DFT results

Q: What does ωB97M-V//r²SCAN+rVV10 give for HF on AlN(10$\bar{1}$0) with every top Al capped by one NH$_{2}$ and every top N capped by one H (coverage 1.08 per nm², reacted: split into F (unbound) and H (on N), 1 F-H bond opened) (remark: not checked against measurements)?
A: The reactive adsorption energy from the gas (negative if exothermic) is -0.94 eV.

Q: What does DD-PBE0 on HSE06 geometries give for Al on Si's site in HfSiO4 in I41/amd (charge 0, spin 1/2, about Cs symmetry, nucleus: O with 1 Si at 1.63 Å and 2 Hf at 2.12 to 2.27 Å, 2.8 Å from the atom with the most spin, mean of 2 alike) (remark: a lower, rearranged state exists)?
A: The isotropic ¹⁷O hyperfine coupling a is -2.70 MHz, the axial ¹⁷O hyperfine coupling b (A∥ = a + 2b) is -3.05 MHz, the quadrupole coupling eQVzz/h of ¹⁷O is -2.67 MHz and the net spin on the atom (in its Voronoi cell) is 0.015 electrons.

Q: What does scalar-relativistic r²SCAN give for an isolated pair of neutral Kr and La atoms (lowest electronic state found)?
A: The highest occupied orbital energy (2.4 Å apart) is -2.58 eV, the highest occupied orbital energy (2.6 Å apart) is -2.72 eV, the highest occupied orbital energy (2.8 Å apart) is -2.85 eV, the highest occupied orbital energy (3 Å apart) is -2.61 eV, the highest occupied orbital energy (3.25 Å apart) is -2.72 eV and the highest occupied orbital energy (3.5 Å apart) is -2.80 eV.

Task: estimate the r²SCAN on r²SCAN+rVV10 geometries result for the reaction Si-CH3 + NH3 → Si-NH2 + CH4 of one molecule with one Si-CH3 bond in organosilicate glass (SiCOH) with two methyl groups to three Si (modelled as Si27C18O45H54) (at one 1.83 Å bond picked for a low product, with the attacked Si bonded to 3 O and 1 C, and the leaving C to 3 H and 1 Si at angles of 110°, 111° and 113° to the bond) (remark: not checked against measurements; the glass is a bond-switching model).
Answer: energy of the molecule beside the bond before it reacts (relative to the free gas and the empty glass) -0.05 eV

Q: What does HSE06 hybrid DFT give for O$_{\mathrm{N}}$ in silicon carbodiimide nitride in Aea2, No. 41 (on the 8b site with 1 C neighbours at a mean 1.21 Å, with the pure elements as reservoirs) (remark: not checked against measurements)?
A: The formation energy with Fermi level in mid gap is -0.26 eV, the most stable charge with Fermi level in mid gap is 0.00 e, the formation energy with Fermi level at valence band top (charge +1) is -3.15 eV, the formation energy with Fermi level at valence band top (charge 0) is -0.26 eV and the formation energy with Fermi level at valence band top (charge -1) is 3.12 eV.

Task: estimate the rev-vdW-DF2 result for CHCCH on Si-terminated TaSi$_{2}$(10$\bar{1}$2) (remark: the surface itself rearranges).
Answer: shortest bond from adsorbate C to surface Si 1.88 Å, shortest bond from adsorbate C to surface Ta 2.20 Å, C-H bond length within the adsorbate 1.10 Å and longest C-C bond length within the adsorbate 1.41 Å

Task: estimate the ωB97M-V//ωB97X-D3(BJ) result for the gas-phase dissociation SiCl2(PMe3)⁺ → SiCl2⁺ + PMe3 (remark: not checked against measurements).
Answer: dissociation energy at 0 K 3.49 eV

Task: estimate the r²SCAN+rVV10 result for non-polar orthorhombic (Pbcn) HfO$_{2}$ with Ta on 12.5% of the cation sites and charge-compensating vacancies on 3.12% of the cation sites (stress-free, one quasi-random Hf27Ta4O64 cell) (remark: not checked against measurements).
Answer: shortest edge of the pseudocubic cell 4.871 Å, middle edge of the pseudocubic cell 5.195 Å and longest edge of the pseudocubic cell 5.717 Å

Q: What does r²SCAN+rVV10 give for a short-circuited Mo(110)/Hf$_{0.5}$Zr$_{0.5}$O$_{2}$(001)/Mo(110) capacitor with a polar Pca2_1 film (8 cation planes thick, ordered alloy, bcc Mo strained to fit the film, abrupt single-domain model, polarization counted from cubic fluorite, with 1/2 O removed and 1/2 F added for each outermost cation at its top interface, polarized toward the top interface, at the interface that the polarization points toward) (remark: not checked against measurements)?
A: The greatest height of the film's O beyond its outermost cations is 0.77 Å.

Task: estimate the r2SCAN meta-GGA result for antipolar orthorhombic (Pbca) ZrO2 with Gd on 6.25% of the cation sites and compensating vacancies on 1.56% of the O sites (clamped to the polar phase's (111) plane at 0% biaxial strain, in its own lowest orientation, one quasi-random Zr30Gd2O63 cell) (remark: not checked against measurements).
Answer: shortest edge of the pseudocubic cell 5.074 Å, middle edge of the pseudocubic cell 5.134 Å and longest edge of the pseudocubic cell 5.285 Å

Q: What does RPBE//rev-vdW-DF2 give for chd adsorbed on Ru/Si-terminated CsCl-type RuSi(110) (chd: 1,3-cyclohexadiene) (remark: the same calculation in rev-vdW-DF2 missed its lab check)?
A: The adsorption energy (negative if bound) is -0.05 eV and the formation energy (against CH4(g) and H2(g)) is 7.21 eV.

Q: What does LAK on r²SCAN geometries give for a Ga atom (with a share of the trapped electrons; neighbours O at 1.86, 1.89 and 1.90 Å; nearest metal In at 2.64 Å; 4.2 Å from the defect) at interstitial H (charge -1; as a hydroxyl; nearest metals Zn at 2.5 Å, Ga at 2.5 Å, In at 2.6 Å, In at 2.7 Å and Zn at 3.0 Å) in amorphous InGaZnO4 of low density (5.24 g/cm³) (remark: such values missed their lab check; a learned potential made the glass; metals trap two of the electrons, and in HSE06 such forms are almost never as stable as charge +1; includes a lasting rearrangement of the glass)?
A: The quadrupole coupling C_Q of ⁷¹Ga is 15.0 MHz and the field-gradient asymmetry η is 0.81.